Computed values

Within ωB97M-V//ωB97X-D3(BJ), the gas-phase dissociative ionization e⁻ + SnH3(NMe2) → SnH2(NMe2) + H⁺ + 2 e⁻ (remark: not checked against measurements) is found to have a thermochemical threshold at 0 K of 16.45 eV.
Within ωB97M-V//ωB97X-D3(BJ), SF⁺ formation from gas-phase SFCl (e⁻ + SFCl → SF⁺ + Cl + 2e⁻) (remark: not checked against measurements) is found to have a thermochemical threshold at 0 K of 13.00 eV.
Within r2SCAN-D4//ωB97X-D3(BJ), the gas-phase dissociative ionization e⁻ + Hdmamp → dmamp + H⁺ + 2 e⁻ (parent molecule: 1-dimethylamino-2-methyl-2-propanol, dmamp: 1-dimethylamino-2-methyl-2-propoxyl radical) is found to have a thermochemical threshold at 0 K of 17.66 eV.
Within PBE0-D3(BJ)//ωB97X-D3(BJ), the gas-phase dissociative ionization e⁻ + InMe(iPr) → In(iPr)⁺ + CH3 + 2 e⁻ (remark: not checked against measurements) is found to have a thermochemical threshold at 0 K of 7.68 eV.
the gas-phase ion-pair formation e⁻ + SiMeCl → SiCl⁺ + CH3⁻ + e⁻ was studied in CCSD(T)//ωB97X-D3(BJ) (remark: not checked against measurements), where its thermochemical threshold at 0 K equals 10.35 eV.
the gas-phase ion-pair formation e⁻ + PMe2 → PMe⁺ + CH3⁻ + e⁻ was studied in CCSD(T)//ωB97X-D3(BJ) (remark: not checked against measurements), where its thermochemical threshold at 0 K equals 11.67 eV.
Cl⁻ formation from gaseous SbCl3(PH3) by electron-induced ion-pair dissociation, leaving SbCl2(PH3)⁺ was studied in CCSD(T)//ωB97X-D3(BJ) (remark: not checked against measurements), where its thermochemical threshold at 0 K equals 6.64 eV.
the gas-phase dissociative ionization e⁻ + SiMe3(OtBu) → SiMe2(OtBu)⁺ + CH3 + 2 e⁻ was studied in PBE0-D3(BJ)//ωB97X-D3(BJ) (remark: not checked against measurements), where its thermochemical threshold at 0 K equals 9.57 eV.
Within B2GP-PLYP-D3(BJ)//ωB97X-D3(BJ), the gas-phase ion-pair formation e⁻ + CoCl2(NCMe) → CoCl2⁻ + MeCN⁺ + e⁻ (NCMe: acetonitrile) (remark: not checked against measurements; spin-contaminated) is found to have a thermochemical threshold at 0 K of 10.28 eV.
the gas-phase dissociative ionization e⁻ + SnCl2(OMe2) → SnCl(OMe2)⁺ + Cl + 2 e⁻ was studied in B2GP-PLYP-D3(BJ)//ωB97X-D3(BJ) (remark: not checked against measurements), where its thermochemical threshold at 0 K equals 10.08 eV.
Ge–H bond cleavage on electron attachment to gas-phase GeH giving H⁻ and neutral Ge was studied in r2SCAN-D4//ωB97X-D3(BJ) (remark: not checked against measurements; an atom's spin-orbit lowering may be too small), where its thermochemical threshold at 0 K equals 2.13 eV.
Within r2SCAN-D4//ωB97X-D3(BJ), Ru(NH2)⁺ formation from gas-phase RuCl(NH2) (e⁻ + RuCl(NH2) → Ru(NH2)⁺ + Cl + 2e⁻) (remark: not checked against measurements) is found to have a thermochemical threshold at 0 K of 11.52 eV.
the gas-phase dissociative ionization e⁻ + Ru(Me-amd) → Ru⁺ + Me-amd + 2 e⁻ (Me-amd: N,N'-dimethylacetamidinato) was studied in PBE0-D3(BJ)//ωB97X-D3(BJ) (remark: not checked against measurements; a ground state's spin is unsure; an atom's spin-orbit lowering may be too small), where its thermochemical threshold at 0 K equals 9.98 eV.
the gas-phase dissociative ionization e⁻ + Hf(MeCp)(NMe2)3 → Hf(NMe2)3⁺ + MeCp + 2 e⁻ was studied in ωB97M-V//ωB97X-D3(BJ) (remark: not checked against measurements), where its thermochemical threshold at 0 K equals 9.65 eV.
the gas-phase ion-pair formation e⁻ + Ru(OMe)2 → Ru(OMe)⁺ + OCH3⁻ + e⁻ was studied in CCSD(T)//ωB97X-D3(BJ) (remark: not checked against measurements), where its thermochemical threshold at 0 K equals 9.34 eV.
Within ωB97M-V//ωB97X-D3(BJ), electron-impact polar dissociation of TaS gas to S⁻ + Ta⁺ (remark: not checked against measurements; a ground state's spin is unsure; an atom's spin-orbit lowering may be too small) is found to have a thermochemical threshold at 0 K of 10.81 eV.